Simulation summary

* bimolecular gas-phase exchange Ti(C2H5)2F2 + Zn(C2H5)2 → Ti(C2H5)3F + Zn(C2H5)F: collision-limit rate theory on PW6B95-D3(BJ)//ωB97X-D3(BJ) (remark: not checked against measurements; no saddle was found, and the real rate may be far lower) upper bound on log10(k_∞/cm³ molecule⁻¹ s⁻¹) at 100 °C -24.2, upper bound on log10(k_∞/cm³ molecule⁻¹ s⁻¹) at 200 °C -21.0, upper bound on log10(k_∞/cm³ molecule⁻¹ s⁻¹) at 300 °C -19.0, upper bound on log10(k_∞/cm³ molecule⁻¹ s⁻¹) at 400 °C -17.5
* bimolecular gas-phase exchange TaH3Cl2 + BH3 → TaH4Cl + BH2Cl: collision-limit rate theory on CCSD(T)//ωB97X-D3(BJ) (remark: not checked against measurements; no saddle was found, and the real rate may be far lower; the pair may be trapped as a complex) upper bound on log10(k_∞/cm³ molecule⁻¹ s⁻¹) at 100 °C -25.1, upper bound on log10(k_∞/cm³ molecule⁻¹ s⁻¹) at 200 °C -21.5, upper bound on log10(k_∞/cm³ molecule⁻¹ s⁻¹) at 300 °C -19.1, upper bound on log10(k_∞/cm³ molecule⁻¹ s⁻¹) at 400 °C -17.5
* gas-phase ligand exchange AlH(CH3CH(CH3)O)(CH3) + AlH3 → AlH2(CH3CH(CH3)O) + AlH2(CH3): collision theory for hard spheres 5 Å across (remark: not checked against measurements; no saddle was found, and the real rate may be far lower; the pair may be trapped as a complex) upper bound on log10(k_∞/cm³ molecule⁻¹ s⁻¹) at 100 °C -9.4, upper bound on log10(k_∞/cm³ molecule⁻¹ s⁻¹) at 200 °C -9.3, upper bound on log10(k_∞/cm³ molecule⁻¹ s⁻¹) at 300 °C -9.3, upper bound on log10(k_∞/cm³ molecule⁻¹ s⁻¹) at 400 °C -9.2
* gas-phase ligand exchange Cu(P(CH3)3)Cp + AlCl3 → Cu(P(CH3)3)Cl + AlCpCl2: collision-limit rate theory on ωB97M-V//ωB97X-D3(BJ) (remark: not checked against measurements; no saddle was found, and the real rate may be far lower; the pair may be trapped as a complex) upper bound on log10(k_∞/cm³ molecule⁻¹ s⁻¹) at 100 °C -9.8, upper bound on log10(k_∞/cm³ molecule⁻¹ s⁻¹) at 200 °C -9.7, upper bound on log10(k_∞/cm³ molecule⁻¹ s⁻¹) at 300 °C -9.7, upper bound on log10(k_∞/cm³ molecule⁻¹ s⁻¹) at 400 °C -9.6
* gas-phase conversion of NiClF to NiF2 via protonolysis by HF with release of HCl: collision-limit rate theory on CCSD(T)//ωB97X-D3(BJ) (remark: the same calculation in ωB97M-V missed its lab check on rates; no saddle was found, and the real rate may be far lower) upper bound on log10(k_∞/cm³ molecule⁻¹ s⁻¹) at 100 °C -16.0, upper bound on log10(k_∞/cm³ molecule⁻¹ s⁻¹) at 200 °C -14.6, upper bound on log10(k_∞/cm³ molecule⁻¹ s⁻¹) at 300 °C -13.6, upper bound on log10(k_∞/cm³ molecule⁻¹ s⁻¹) at 400 °C -13.0
* gas-phase conversion of Sn(CH3O)Cl to Sn(CH3O)2 via protonolysis by CH3OH with release of HCl: collision-limit rate theory on r²SCAN-D4//ωB97X-D3(BJ) (remark: the same calculation in ωB97M-V missed its lab check on rates; no saddle was found, and the real rate may be far lower) upper bound on log10(k_∞/cm³ molecule⁻¹ s⁻¹) at 100 °C -19.5, upper bound on log10(k_∞/cm³ molecule⁻¹ s⁻¹) at 200 °C -17.5, upper bound on log10(k_∞/cm³ molecule⁻¹ s⁻¹) at 300 °C -16.2, upper bound on log10(k_∞/cm³ molecule⁻¹ s⁻¹) at 400 °C -15.3
* abstraction Al(C2H5)3(g) + Br(g) → Al(CH3CH)(C2H5)2(g) + HBr(g): collision-limit rate theory on CCSD(T)//ωB97X-D3(BJ) (remark: this method's rates of abstraction were about tenfold off measurements; no saddle was found, and the real rate may be far lower; the pair may be trapped as a complex) upper bound on log10(k_∞/cm³ molecule⁻¹ s⁻¹) at 100 °C -10.6, upper bound on log10(k_∞/cm³ molecule⁻¹ s⁻¹) at 200 °C -10.0, upper bound on log10(k_∞/cm³ molecule⁻¹ s⁻¹) at 300 °C -9.7, upper bound on log10(k_∞/cm³ molecule⁻¹ s⁻¹) at 400 °C -9.6
* bimolecular gas-phase exchange TiH2Cl2 + SiH4 → TiH3Cl + SiH3Cl: collision-limit rate theory on PBE0-D3(BJ)//ωB97X-D3(BJ) (remark: not checked against measurements; no saddle was found, and the real rate may be far lower; the pair may lose H2 instead; one step's saddle wasn't found in DFT) upper bound on log10(k_∞/cm³ molecule⁻¹ s⁻¹) at 100 °C -26.2, upper bound on log10(k_∞/cm³ molecule⁻¹ s⁻¹) at 200 °C -22.5, upper bound on log10(k_∞/cm³ molecule⁻¹ s⁻¹) at 300 °C -20.1, upper bound on log10(k_∞/cm³ molecule⁻¹ s⁻¹) at 400 °C -18.3
* gas-phase protolytic ligand exchange between ScBr3 and (CH3)2NNH2 forming Sc(CH3N(CH3)NH)Br2 and HBr: collision-limit rate theory on r²SCAN-D4//ωB97X-D3(BJ) (remark: the same calculation in ωB97M-V missed its lab check on rates; no saddle was found, and the real rate may be far lower; the pair may be trapped as a complex) upper bound on log10(k_∞/cm³ molecule⁻¹ s⁻¹) at 100 °C -12.2, upper bound on log10(k_∞/cm³ molecule⁻¹ s⁻¹) at 200 °C -11.9, upper bound on log10(k_∞/cm³ molecule⁻¹ s⁻¹) at 300 °C -11.6, upper bound on log10(k_∞/cm³ molecule⁻¹ s⁻¹) at 400 °C -11.4
* gas-phase ligand exchange Ga(CH3)3 + Al(N(CH3)2)3 → Ga(N(CH3)2)(CH3)2 + Al(N(CH3)2)2(CH3): collision-limit rate theory on ωB97M-V//ωB97X-D3(BJ) (remark: not checked against measurements; no saddle was found, and the real rate may be far lower; the pair may be trapped as a complex) upper bound on log10(k_∞/cm³ molecule⁻¹ s⁻¹) at 100 °C -10.8, upper bound on log10(k_∞/cm³ molecule⁻¹ s⁻¹) at 200 °C -10.3, upper bound on log10(k_∞/cm³ molecule⁻¹ s⁻¹) at 300 °C -10.1, upper bound on log10(k_∞/cm³ molecule⁻¹ s⁻¹) at 400 °C -9.9
* gas-phase ligand exchange Al(CH3CH(CH3)O)(CH3)2 + Ga(CH3)3 → Al(CH3)3 + Ga(CH3CH(CH3)O)(CH3)2: collision-limit rate theory on ωB97M-V//ωB97X-D3(BJ) (remark: not checked against measurements; no saddle was found, and the real rate may be far lower) upper bound on log10(k_∞/cm³ molecule⁻¹ s⁻¹) at 100 °C -18.0, upper bound on log10(k_∞/cm³ molecule⁻¹ s⁻¹) at 200 °C -16.2, upper bound on log10(k_∞/cm³ molecule⁻¹ s⁻¹) at 300 °C -15.0, upper bound on log10(k_∞/cm³ molecule⁻¹ s⁻¹) at 400 °C -14.2
* gas-phase protolytic ligand exchange between IrCl(CO)3 and (CH3)2NNH2 forming Ir(CH3N(CH3)NH)(CO)3 and HCl: collision-limit rate theory on ωB97M-V//ωB97X-D3(BJ) (remark: this method missed its lab check on rates; no saddle was found, and the real rate may be far lower) upper bound on log10(k_∞/cm³ molecule⁻¹ s⁻¹) at 100 °C -21.9, upper bound on log10(k_∞/cm³ molecule⁻¹ s⁻¹) at 200 °C -19.6, upper bound on log10(k_∞/cm³ molecule⁻¹ s⁻¹) at 300 °C -18.1, upper bound on log10(k_∞/cm³ molecule⁻¹ s⁻¹) at 400 °C -17.0
* bimolecular gas-phase exchange NbH2Cl3 + AlH3 → NbH3Cl2 + AlH2Cl: collision theory for hard spheres 5 Å across (remark: not checked against measurements; no saddle was found, and the real rate may be far lower) upper bound on log10(k_∞/cm³ molecule⁻¹ s⁻¹) at 100 °C -9.4, upper bound on log10(k_∞/cm³ molecule⁻¹ s⁻¹) at 200 °C -9.3, upper bound on log10(k_∞/cm³ molecule⁻¹ s⁻¹) at 300 °C -9.3, upper bound on log10(k_∞/cm³ molecule⁻¹ s⁻¹) at 400 °C -9.2
* the gas-phase protolysis Nb(CH3O)3F2 + CH3OH → Nb(CH3O)4F + HF: collision-limit rate theory on PW6B95-D3(BJ)//ωB97X-D3(BJ) (remark: the same calculation in ωB97M-V missed its lab check on rates; no saddle was found, and the real rate may be far lower; a second search found a slower path, over a saddle) upper bound on log10(k_∞/cm³ molecule⁻¹ s⁻¹) at 100 °C -14.0, upper bound on log10(k_∞/cm³ molecule⁻¹ s⁻¹) at 200 °C -13.2, upper bound on log10(k_∞/cm³ molecule⁻¹ s⁻¹) at 300 °C -12.7, upper bound on log10(k_∞/cm³ molecule⁻¹ s⁻¹) at 400 °C -12.3
* the gas-phase ligand exchange TiH3I + AlH3 → TiH4 + AlH2I: collision-limit rate theory on CCSD(T)//ωB97X-D3(BJ) (remark: not checked against measurements; no saddle was found, and the real rate may be far lower; the pair may be trapped as a complex) upper bound on log10(k_∞/cm³ molecule⁻¹ s⁻¹) at 100 °C -17.6, upper bound on log10(k_∞/cm³ molecule⁻¹ s⁻¹) at 200 °C -15.9, upper bound on log10(k_∞/cm³ molecule⁻¹ s⁻¹) at 300 °C -14.7, upper bound on log10(k_∞/cm³ molecule⁻¹ s⁻¹) at 400 °C -13.9
* bimolecular gas-phase exchange ZrHF3 + BH3 → ZrH2F2 + BH2F: collision-limit rate theory on PW6B95-D3(BJ)//ωB97X-D3(BJ) (remark: not checked against measurements; no saddle was found, and the real rate may be far lower; the pair may be trapped as a complex) upper bound on log10(k_∞/cm³ molecule⁻¹ s⁻¹) at 100 °C -19.6, upper bound on log10(k_∞/cm³ molecule⁻¹ s⁻¹) at 200 °C -17.2, upper bound on log10(k_∞/cm³ molecule⁻¹ s⁻¹) at 300 °C -15.7, upper bound on log10(k_∞/cm³ molecule⁻¹ s⁻¹) at 400 °C -14.6
* the gas-phase protolysis RhCl2F + HF → RhClF2 + HCl: collision-limit rate theory on PBE0-D3(BJ)//ωB97X-D3(BJ) (remark: the same calculation in ωB97M-V missed its lab check on rates; no saddle was found, and the real rate may be far lower) upper bound on log10(k_∞/cm³ molecule⁻¹ s⁻¹) at 100 °C -17.5, upper bound on log10(k_∞/cm³ molecule⁻¹ s⁻¹) at 200 °C -15.8, upper bound on log10(k_∞/cm³ molecule⁻¹ s⁻¹) at 300 °C -14.7, upper bound on log10(k_∞/cm³ molecule⁻¹ s⁻¹) at 400 °C -13.9
* the gas-phase protolysis Ti(NH2)3Cl + NH3 → Ti(NH2)4 + HCl: collision-limit rate theory on r²SCAN-D4//ωB97X-D3(BJ) (remark: the same calculation in ωB97M-V missed its lab check on rates; no saddle was found, and the real rate may be far lower) upper bound on log10(k_∞/cm³ molecule⁻¹ s⁻¹) at 100 °C -24.2, upper bound on log10(k_∞/cm³ molecule⁻¹ s⁻¹) at 200 °C -20.9, upper bound on log10(k_∞/cm³ molecule⁻¹ s⁻¹) at 300 °C -18.7, upper bound on log10(k_∞/cm³ molecule⁻¹ s⁻¹) at 400 °C -17.2
* gas-phase oxidative addition of GeH4 to RhH(CO)3 to form RhH2(GeH3)(CO)3: collision-limit rate theory on r²SCAN-D4//ωB97X-D3(BJ) (remark: the same calculation in ωB97M-V missed its lab check on rates; no saddle was found, and the real rate may be far lower; may be far slower at low pressure) upper bound on log10(k_∞/cm³ molecule⁻¹ s⁻¹) at 100 °C -9.5, upper bound on log10(k_∞/cm³ molecule⁻¹ s⁻¹) at 200 °C -9.5, upper bound on log10(k_∞/cm³ molecule⁻¹ s⁻¹) at 300 °C -9.4, upper bound on log10(k_∞/cm³ molecule⁻¹ s⁻¹) at 400 °C -9.4
* the gas-phase ligand exchange Ga(C2H5)F2 + Zn(C2H5)2 → Ga(C2H5)2F + Zn(C2H5)F: collision-limit rate theory on ωB97M-V//ωB97X-D3(BJ) (remark: not checked against measurements; no saddle was found, and the real rate may be far lower; the pair may be trapped as a complex) upper bound on log10(k_∞/cm³ molecule⁻¹ s⁻¹) at 100 °C -9.6, upper bound on log10(k_∞/cm³ molecule⁻¹ s⁻¹) at 200 °C -9.6, upper bound on log10(k_∞/cm³ molecule⁻¹ s⁻¹) at 300 °C -9.5, upper bound on log10(k_∞/cm³ molecule⁻¹ s⁻¹) at 400 °C -9.5
* gas-phase conversion of Sc(NH2)Cl2 to Sc(NH2)2Cl via protonolysis by NH3 with release of HCl: collision-limit rate theory on r²SCAN-D4//ωB97X-D3(BJ) (remark: the same calculation in ωB97M-V missed its lab check on rates; no saddle was found, and the real rate may be far lower; the pair may be trapped as a complex) upper bound on log10(k_∞/cm³ molecule⁻¹ s⁻¹) at 100 °C -24.8, upper bound on log10(k_∞/cm³ molecule⁻¹ s⁻¹) at 200 °C -21.4, upper bound on log10(k_∞/cm³ molecule⁻¹ s⁻¹) at 300 °C -19.2, upper bound on log10(k_∞/cm³ molecule⁻¹ s⁻¹) at 400 °C -17.6
* abstraction InF3(g) + GeH3(g) → InF2(g) + GeH3F(g): collision theory for hard spheres 5 Å across (remark: not checked against measurements; no saddle was found, and the real rate may be far lower) upper bound on log10(k_∞/cm³ molecule⁻¹ s⁻¹) at 100 °C -9.5, upper bound on log10(k_∞/cm³ molecule⁻¹ s⁻¹) at 200 °C -9.5, upper bound on log10(k_∞/cm³ molecule⁻¹ s⁻¹) at 300 °C -9.4, upper bound on log10(k_∞/cm³ molecule⁻¹ s⁻¹) at 400 °C -9.4
* gas-phase conversion of Ta(NH2)3F2 to Ta(NH2)4F via protonolysis by NH3 with release of HF: collision-limit rate theory on CCSD(T)//ωB97X-D3(BJ) (remark: the same calculation in ωB97M-V missed its lab check on rates; no saddle was found, and the real rate may be far lower) upper bound on log10(k_∞/cm³ molecule⁻¹ s⁻¹) at 100 °C -23.8, upper bound on log10(k_∞/cm³ molecule⁻¹ s⁻¹) at 200 °C -20.7, upper bound on log10(k_∞/cm³ molecule⁻¹ s⁻¹) at 300 °C -18.7, upper bound on log10(k_∞/cm³ molecule⁻¹ s⁻¹) at 400 °C -17.3
* gas-phase ligand exchange Co(Me-amd)2 + AlH3 → CoH(Me-amd) + AlH2(Me-amd), Me-amd: N,N'-dimethylacetamidinate: collision theory for hard spheres 5 Å across (remark: not checked against measurements; no saddle was found, and the real rate may be far lower; the pair may be trapped as a complex) upper bound on log10(k_∞/cm³ molecule⁻¹ s⁻¹) at 100 °C -9.4, upper bound on log10(k_∞/cm³ molecule⁻¹ s⁻¹) at 200 °C -9.3, upper bound on log10(k_∞/cm³ molecule⁻¹ s⁻¹) at 300 °C -9.3, upper bound on log10(k_∞/cm³ molecule⁻¹ s⁻¹) at 400 °C -9.2